Relaxed structures from a DFT study of C on As's site at the B core of the 90° Shockley partial in BAs (F-43m)

They can include metastable forms and reference structures, such as a clean host or a free molecule. Learned potentials proposed many of the starting structures, and made any amorphous part.

The defect in the dipole's cell (As287B288C, charge +1), relaxed in r2SCAN:
576
Lattice="16.5858 -16.6472 0.0114 18.557 16.6472 -0.0169 0 0 13.5337" pbc="T T T"
As 17.333 -14.205 0.021
B 19.247 -13.496 0.021
As 13.287 -11.437 0.018
As 19.158 -11.426 0.015
B 15.241 -10.735 0.018
B 21.078 -10.714 0.013
As 9.281 -8.666 0.024
As 15.205 -8.653 0.015
As 21.046 -8.659 0.01
B 17.164 -7.966 0.013
B 11.249 -7.938 0.017
As 17.181 -5.89 0.014
As 22.991 -5.925 0.005
As 11.261 -5.814 0.01
B 24.934 -5.264 0.02
B 7.264 -5.16 0.016
B 13.261 -5.166 0.014
B 19.145 -5.205 0.01
As 24.965 -3.212 0.03
As 7.194 -3.069 0.016
As 13.342 -3.084 0.011
As 19.223 -3.131 0.011
B 21.195 -2.452 0.002
B 3.217 -2.429 0.025
B 15.348 -2.412 0.015
As 15.527 -0.339 0.041
B 0.988 0.355 0.028
B 17.53 0.352 0.018
As 17.784 2.422 0.012
As 29.998 2.379 0.016
As 12.093 2.59 0.004
B 25.823 3.018 0.036
B 19.778 3.117 0.008
B 31.939 3.132 0.009
B 14.024 3.189 0
As 25.849 5.139 0.018
As 14.082 5.235 0.005
As 19.887 5.193 0.007
B 16.024 5.906 0.004
B 21.872 5.877 0.01
B 27.84 5.854 0.008
As 10.254 7.972 -0.006
As 16.055 7.965 0.005
As 21.907 7.964 0.008
B 12.192 8.634 0.015
B 17.995 8.661 0.003
B 23.877 8.661 0.013
As 12.183 10.674 0.032
As 17.977 10.732 0.001
As 23.862 10.759 0.007
B 14.105 11.372 -0.005
B 19.915 11.433 0.002
As 19.839 13.509 0.001
B 15.942 14.179 -0.008
B 26.906 -2.583 0.108
As 2.99 -0.34 0.058
B 6.739 0.403 0.056
B 11.666 0.595 0.146
As 27.213 -0.588 0.411
B 10.039 0.735 0.515
As 29.491 -0.556 1.543
As 9.36 2.476 1.522
As 10.301 -2.891 1.649
B 7.375 5.945 1.646
As 14.41 -14.212 1.709
B 16.338 -13.5 1.711
As 16.24 -11.427 1.707
As 22.051 -11.414 1.695
B 12.256 -10.776 1.708
B 18.177 -10.732 1.705
As 12.235 -8.661 1.704
As 18.14 -8.661 1.703
As 23.94 -8.665 1.681
B 14.212 -7.964 1.708
B 20.083 -7.968 1.7
B 25.878 -8.009 1.696
B 8.292 -7.947 1.716
As 25.875 -5.98 1.705
As 14.229 -5.869 1.709
As 20.098 -5.903 1.7
As 8.29 -5.813 1.712
B 16.213 -5.193 1.707
B 22.047 -5.225 1.697
B 10.26 -5.056 1.692
As 22.112 -3.157 1.698
As 4.246 -3.102 1.721
As 16.29 -3.113 1.711
B 29.702 -2.582 1.695
B 24.063 -2.494 1.714
B 6.204 -2.363 1.742
B 18.28 -2.428 1.702
B 12.364 -2.347 1.669
As 18.469 -0.355 1.693
As 24.235 -0.41 1.681
B 20.475 0.341 1.668
B 33.232 0.349 1.682
B 14.59 0.371 1.745
As 3.65 2.45 1.704
As 14.877 2.437 1.708
As 20.74 2.41 1.69
B 28.872 2.986 1.704
B 16.85 3.121 1.704
B 22.778 3.077 1.692
B 5.538 3.173 1.692
B 11.184 3.287 1.686
As 28.828 5.125 1.697
As 16.958 5.194 1.699
As 22.858 5.17 1.697
As 11.205 5.296 1.694
B 24.86 5.84 1.718
B 13.14 5.926 1.698
B 18.923 5.889 1.698
As 13.158 7.966 1.705
As 18.964 7.966 1.696
As 24.88 7.964 1.706
B 15.089 8.653 1.697
B 20.924 8.664 1.697
As 15.073 10.709 1.697
As 20.911 10.747 1.696
B 16.993 11.417 1.692
B 22.866 11.461 1.699
As 16.92 13.485 1.686
B 18.83 14.199 1.69
As 18.619 16.291 1.694
B 27.805 -5.323 1.754
As 27.799 -3.294 1.798
As 6.04 -0.276 1.846
As 12.558 -0.291 1.79
B 3.968 0.375 1.759
As 26.738 2.315 1.776
B 26.191 0.284 1.937
As 32.279 -0.383 3.341
B 23.299 0.304 3.343
B 30.236 0.312 3.315
B 8.374 3.23 3.273
As 8.348 5.267 3.313
As 17.337 -14.204 3.4
B 19.249 -13.493 3.401
As 13.282 -11.444 3.397
As 19.157 -11.428 3.395
B 15.238 -10.741 3.396
B 21.079 -10.73 3.388
As 9.279 -8.675 3.401
As 15.205 -8.659 3.396
As 21.043 -8.672 3.388
B 17.163 -7.97 3.394
B 22.975 -7.991 3.375
B 11.247 -7.943 3.389
As 17.182 -5.894 3.394
As 22.976 -5.95 3.385
As 11.254 -5.818 3.377
B 24.915 -5.321 3.39
B 13.249 -5.15 3.4
B 19.144 -5.206 3.391
B 7.32 -5.072 3.409
As 24.928 -3.301 3.397
As 30.641 -3.21 3.407
As 13.3 -3.054 3.409
As 19.221 -3.134 3.389
As 7.322 -2.912 3.422
B 3.199 -2.435 3.402
B 15.328 -2.406 3.405
B 21.185 -2.449 3.385
B 9.533 -1.96 3.38
As 21.345 -0.373 3.37
As 2.979 -0.343 3.408
As 15.511 -0.333 3.431
B 1 0.357 3.387
B 17.539 0.354 3.401
As 11.966 2.424 3.39
As 17.791 2.424 3.391
As 23.713 2.364 3.413
As 29.967 2.387 3.376
As 6.505 2.501 3.392
B 13.939 3.111 3.395
B 19.786 3.115 3.384
B 31.927 3.121 3.376
As 25.843 5.131 3.435
As 14.047 5.191 3.392
As 19.893 5.195 3.386
B 27.839 5.844 3.397
B 16.002 5.88 3.389
B 21.879 5.882 3.387
B 10.257 5.96 3.377
As 16.043 7.948 3.387
As 10.253 7.987 3.387
As 21.916 7.976 3.386
B 12.195 8.634 3.401
B 17.986 8.651 3.387
B 23.894 8.685 3.393
As 12.189 10.667 3.421
As 17.971 10.724 3.384
As 23.893 10.803 3.389
B 14.102 11.382 3.395
B 19.908 11.426 3.385
As 19.829 13.501 3.38
B 15.939 14.181 3.375
B 26.825 -2.595 3.506
B 11.406 0.245 3.47
B 25.813 3.01 3.477
C 9.905 -0.397 3.633
B 7.013 0.488 3.642
As 26.511 -0.592 3.811
B 8.752 0.398 4.321
As 24.221 -0.567 4.927
As 9.233 2.46 4.938
B 33.223 0.348 5.044
B 7.38 5.937 5.026
As 14.395 -14.215 5.087
B 16.33 -13.506 5.09
As 16.235 -11.432 5.089
As 22.048 -11.405 5.081
B 12.281 -10.744 5.088
B 18.173 -10.737 5.086
As 18.135 -8.667 5.086
As 23.942 -8.665 5.061
As 12.252 -8.647 5.08
B 8.29 -7.96 5.093
B 14.222 -7.957 5.085
B 20.077 -7.977 5.08
B 25.876 -7.992 5.086
As 25.874 -5.96 5.095
As 14.238 -5.869 5.084
As 20.088 -5.916 5.082
As 8.291 -5.835 5.09
B 27.809 -5.308 5.123
B 16.22 -5.193 5.085
B 22.032 -5.247 5.076
B 10.27 -5.112 5.066
As 22.081 -3.197 5.076
As 4.219 -3.122 5.09
As 16.302 -3.116 5.085
As 10.319 -2.985 5.08
B 24.021 -2.581 5.073
B 29.661 -2.506 5.086
B 6.15 -2.374 5.09
B 18.289 -2.427 5.081
As 18.477 -0.353 5.084
As 29.479 -0.412 5.054
As 5.838 -0.296 5.146
B 20.463 0.346 5.067
B 3.872 0.374 5.1
B 14.538 0.377 5.126
As 14.873 2.436 5.088
As 20.727 2.416 5.081
As 3.646 2.456 5.078
B 16.851 3.119 5.079
B 22.747 3.098 5.083
B 28.954 3.09 5.095
B 5.538 3.193 5.079
B 11.132 3.192 5.069
As 11.181 5.24 5.067
As 16.959 5.193 5.08
As 22.847 5.182 5.084
As 28.879 5.178 5.084
B 13.122 5.902 5.083
B 18.925 5.886 5.078
B 24.846 5.861 5.101
As 13.149 7.95 5.088
As 18.964 7.962 5.077
As 24.873 7.97 5.088
B 15.085 8.638 5.079
B 20.922 8.656 5.079
As 15.075 10.693 5.077
As 20.905 10.738 5.075
B 16.993 11.416 5.075
B 22.855 11.446 5.078
As 16.924 13.489 5.069
B 18.838 14.2 5.071
As 18.633 16.292 5.055
As 27.797 -3.275 5.159
B 12.343 -2.356 5.151
As 12.435 -0.278 5.246
As 26.986 2.35 5.164
B 27.528 0.308 5.325
As 8.691 -0.294 6.472
B 8.357 3.234 6.649
B 9.136 -2.338 6.694
As 21.423 -0.382 6.725
As 32.357 -0.375 6.746
B 23.477 0.304 6.698
B 30.413 0.307 6.714
As 23.751 2.373 6.744
As 8.33 5.268 6.711
As 17.333 -14.204 6.783
B 19.247 -13.497 6.781
As 13.287 -11.437 6.783
As 19.157 -11.426 6.777
B 15.241 -10.736 6.783
B 21.076 -10.712 6.769
As 9.282 -8.673 6.786
As 15.205 -8.654 6.78
As 21.045 -8.657 6.77
B 11.255 -7.957 6.769
B 17.164 -7.967 6.778
B 22.981 -7.972 6.756
As 17.182 -5.891 6.778
As 22.989 -5.923 6.768
As 11.274 -5.845 6.757
B 24.934 -5.263 6.785
B 7.258 -5.173 6.783
B 13.268 -5.177 6.779
B 19.145 -5.206 6.774
As 24.964 -3.211 6.796
As 30.643 -3.224 6.761
As 7.187 -3.086 6.776
As 13.358 -3.094 6.79
As 19.224 -3.131 6.774
B 21.196 -2.453 6.766
B 3.214 -2.429 6.791
B 15.36 -2.416 6.779
As 3.004 -0.339 6.815
As 15.55 -0.343 6.779
B 0.995 0.357 6.788
B 6.746 0.403 6.819
B 17.544 0.351 6.762
As 17.788 2.422 6.772
As 29.998 2.379 6.782
As 6.497 2.484 6.766
As 12.069 2.554 6.791
B 25.823 3.016 6.801
B 19.779 3.117 6.77
B 31.939 3.132 6.775
B 14.003 3.177 6.776
As 25.848 5.136 6.783
As 14.078 5.228 6.775
As 19.887 5.192 6.772
B 27.84 5.85 6.772
B 10.251 5.946 6.751
B 16.021 5.903 6.772
B 21.871 5.875 6.775
As 10.252 7.976 6.76
As 16.054 7.963 6.772
As 21.905 7.962 6.773
B 12.191 8.636 6.781
B 17.994 8.66 6.769
B 23.875 8.655 6.779
As 12.183 10.676 6.798
As 17.977 10.731 6.768
As 23.858 10.751 6.773
B 14.105 11.373 6.762
B 19.914 11.433 6.768
As 19.837 13.51 6.768
B 15.942 14.18 6.758
B 26.906 -2.583 6.875
B 11.598 0.569 7.059
As 27.212 -0.587 7.177
B 9.956 0.565 7.784
As 29.49 -0.555 8.31
As 9.333 2.538 8.291
As 23.935 -8.655 8.441
B 10.283 -5.128 8.426
As 10.316 -3.017 8.376
As 24.232 -0.41 8.448
B 20.478 0.34 8.43
B 33.234 0.35 8.446
B 5.518 3.195 8.446
B 11.182 3.308 8.448
B 7.367 5.96 8.402
As 14.411 -14.21 8.475
B 16.338 -13.499 8.476
As 16.24 -11.427 8.473
As 22.043 -11.399 8.453
B 12.257 -10.777 8.474
B 18.177 -10.732 8.47
As 12.237 -8.664 8.469
As 18.14 -8.66 8.469
B 8.291 -7.962 8.48
B 14.215 -7.969 8.475
B 20.083 -7.968 8.465
B 25.876 -8.004 8.461
As 25.874 -5.976 8.471
As 14.234 -5.877 8.476
As 20.097 -5.902 8.466
As 8.292 -5.838 8.47
B 27.805 -5.321 8.521
B 16.217 -5.195 8.472
B 22.047 -5.225 8.463
As 22.111 -3.156 8.464
As 4.242 -3.104 8.486
As 16.302 -3.116 8.476
B 29.702 -2.581 8.462
B 24.062 -2.494 8.481
B 6.2 -2.369 8.499
B 12.393 -2.356 8.455
B 18.288 -2.429 8.467
As 18.475 -0.356 8.451
As 12.734 -0.286 8.525
B 3.964 0.378 8.52
B 14.695 0.367 8.488
As 26.737 2.315 8.542
As 14.904 2.442 8.467
As 20.742 2.409 8.455
As 3.641 2.454 8.466
B 28.872 2.986 8.471
B 16.865 3.126 8.467
B 22.778 3.075 8.458
As 28.828 5.124 8.463
As 16.967 5.198 8.464
As 22.857 5.167 8.463
As 11.208 5.311 8.457
B 24.859 5.835 8.484
B 13.145 5.936 8.464
B 18.928 5.891 8.463
As 13.161 7.973 8.471
As 18.966 7.968 8.462
As 24.878 7.956 8.471
B 15.091 8.657 8.464
B 20.925 8.663 8.463
As 15.074 10.712 8.463
As 20.91 10.746 8.462
B 16.995 11.419 8.459
B 22.864 11.456 8.465
As 16.92 13.487 8.453
B 18.831 14.201 8.456
As 18.623 16.292 8.457
As 27.799 -3.293 8.565
As 6.034 -0.272 8.614
B 26.189 0.284 8.704
As 9.86 -0.244 9.793
B 8.346 3.281 10
B 22.974 -7.991 10.144
As 11.261 -5.832 10.147
B 9.406 -2.297 10.068
As 21.34 -0.373 10.139
As 32.282 -0.382 10.107
B 23.296 0.304 10.112
B 30.237 0.313 10.082
As 29.967 2.388 10.143
As 12.036 2.489 10.13
As 6.466 2.561 10.148
B 31.928 3.123 10.144
As 8.333 5.3 10.074
B 10.252 5.973 10.138
As 19.829 13.502 10.147
B 15.94 14.182 10.142
As 17.335 -14.203 10.167
B 19.245 -13.491 10.168
As 13.282 -11.441 10.166
As 19.155 -11.426 10.162
B 15.239 -10.741 10.165
B 21.075 -10.724 10.155
As 9.28 -8.678 10.17
As 15.205 -8.66 10.165
As 21.041 -8.669 10.156
B 17.164 -7.97 10.162
B 11.251 -7.949 10.16
As 17.182 -5.893 10.163
As 22.975 -5.95 10.154
B 24.915 -5.32 10.158
B 13.256 -5.161 10.168
B 19.144 -5.206 10.16
B 7.31 -5.108 10.17
As 24.927 -3.301 10.164
As 30.642 -3.208 10.174
As 13.32 -3.068 10.175
As 19.222 -3.133 10.158
As 7.299 -2.972 10.165
B 3.199 -2.433 10.168
B 15.348 -2.408 10.17
B 21.185 -2.45 10.154
As 2.974 -0.342 10.172
As 15.567 -0.336 10.197
B 0.997 0.358 10.151
B 11.8 0.406 10.19
B 17.568 0.352 10.17
As 17.802 2.424 10.156
As 23.711 2.363 10.181
B 25.812 3.009 10.244
B 13.984 3.146 10.154
B 19.792 3.115 10.151
As 25.842 5.13 10.202
As 14.068 5.211 10.153
As 19.895 5.195 10.153
B 27.839 5.842 10.165
B 16.016 5.892 10.154
B 21.88 5.879 10.154
As 10.253 7.995 10.152
As 16.05 7.956 10.153
As 21.915 7.972 10.153
B 12.196 8.639 10.166
B 17.991 8.656 10.154
B 23.891 8.675 10.159
As 12.19 10.67 10.187
As 17.974 10.727 10.151
As 23.887 10.786 10.153
B 14.103 11.384 10.162
B 19.91 11.428 10.151
B 26.824 -2.595 10.274
B 6.907 0.564 10.426
As 26.51 -0.591 10.578
B 8.552 0.564 11.105
As 24.22 -0.567 11.696
As 9.192 2.524 11.67
As 23.942 -8.663 11.835
B 22.033 -5.249 11.845
B 10.276 -5.115 11.844
As 22.081 -3.197 11.846
As 10.304 -2.998 11.82
B 24.02 -2.581 11.841
As 29.48 -0.411 11.82
B 20.462 0.346 11.843
B 33.223 0.348 11.811
As 14.897 2.443 11.849
As 3.637 2.46 11.85
B 16.865 3.123 11.846
B 11.134 3.19 11.81
As 11.179 5.245 11.822
As 16.966 5.197 11.846
B 7.377 5.94 11.799
B 13.125 5.903 11.844
B 18.929 5.888 11.845
As 18.966 7.964 11.845
B 15.087 8.639 11.845
B 20.924 8.657 11.846
As 15.075 10.694 11.844
As 20.907 10.739 11.843
B 16.994 11.417 11.842
B 22.859 11.445 11.844
As 16.924 13.49 11.836
B 18.838 14.201 11.838
As 18.633 16.293 11.823
As 14.396 -14.214 11.855
B 16.33 -13.506 11.86
As 16.235 -11.432 11.858
As 22.041 -11.393 11.855
B 12.279 -10.739 11.861
B 18.173 -10.737 11.856
As 18.136 -8.666 11.855
As 12.249 -8.639 11.857
B 8.29 -7.961 11.862
B 14.221 -7.956 11.856
B 20.078 -7.978 11.85
B 25.876 -7.992 11.855
As 25.874 -5.96 11.864
As 14.237 -5.87 11.856
As 20.088 -5.917 11.851
As 8.292 -5.838 11.859
B 27.809 -5.307 11.89
B 16.219 -5.192 11.856
As 27.798 -3.275 11.926
As 4.225 -3.122 11.854
As 16.304 -3.115 11.858
B 29.661 -2.506 11.853
B 6.161 -2.366 11.853
B 18.29 -2.427 11.853
B 12.352 -2.347 11.883
As 18.476 -0.353 11.865
As 5.791 -0.284 11.918
B 3.842 0.373 11.879
B 14.6 0.373 11.894
As 20.727 2.417 11.851
As 26.986 2.35 11.932
B 22.747 3.098 11.852
B 28.954 3.091 11.863
B 5.522 3.212 11.85
As 22.847 5.182 11.852
As 28.879 5.18 11.853
B 24.846 5.86 11.869
As 13.15 7.952 11.853
As 24.873 7.969 11.856
As 12.552 -0.261 11.955
B 27.528 0.308 12.092
As 8.641 -0.281 13.09
B 8.355 3.228 13.418
B 22.983 -7.976 13.53
As 30.643 -3.225 13.528
B 9.149 -2.311 13.452
As 21.423 -0.381 13.497
As 32.357 -0.375 13.513
B 23.478 0.305 13.468
B 30.414 0.307 13.481
As 23.751 2.373 13.512
As 6.493 2.484 13.529
As 8.335 5.264 13.488
B 10.255 5.939 13.518
